We ran vdW-DF-cx on trigonal SiAs4Te7 in P-3m1 and found that its formation energy is 0.0 eV/atom.

We ran AMSET (on r2SCAN's bands) on triclinic RuSi4P4 in P1 (light: lamp, lifetime: 1, gap: G0W0, bands: semilocal) and found that its electron mobility in the cell is 401.4 cm²/Vs and its hole mobility μ_p in the solar cell is 93.5 cm²/Vs.

We ran r2SCAN meta-GGA on Ga4NbO8 in C2/m and found that its total magnetic moment per atom is 0.0 μB per atom.

When Co2ZnSi in Fm-3m (double counting: fixed, bands: pbesol, kelvin: 600) is calculated with PBEsol+DMFT at 600 K with a fixed double counting, paramagnetic, the band gap of the paramagnetic state from DMFT is 0.0 eV, the mass enhancement m*/m from DFT+DMFT is 1.46, the Sommerfeld coefficient γ per formula unit from DMFT is 7.0 mJ/(mol K²), the largest long-lived local moment of the paramagnet along a single axis from dynamical mean-field theory is 0.19 μB and the highest DMFT-calculated instantaneous local moment along the quantization axis is 1.33 μB.

We ran r2SCAN meta-GGA on a (2-11)-oriented triclinic Sc5O7 surface in P-1 and found that its E_surf is 0.9 J/m².

We ran r2SCAN meta-GGA on tetragonal GaMn7N2 in P4/mmm (remark: the magnetic order is undecided) and found that its total magnetic moment per atom is 1.0 μB per atom. In experiments on Mn3.5Ga0.5N (alloy, perovskite, Pm-3m), the saturation moment per atom is 0.143 μB (0 K).

We ran derived from DFT (r2SCAN) on ScAlO3 perovskite in Pnma and found that its band gap of the r2SCAN starting point for G0W0 is 5.19 eV.

When hexagonal Pt3Gd5 in P6_3/mcm is calculated with r2SCAN meta-GGA, the site magnetic moment (max.) is 7.24 μB, the magnetic polarization J is 2.23 T, the magnitude of the spin polarisation P at the Fermi energy is 31 % and the E(lowest non-FM order) − E(FM) is 6 meV per magnetic atom.